formula & case & method & remark & reaction energy with each species adsorbed separately [eV] \\
\hline
reaction Al(hfac)(CH3)* → Al(hfac)* + CH3* on Rh(211) & hfac: hexafluoroacetylacetonate & rev-vdW-DF2 & this method puts whole depositions too far uphill & -0.47 \\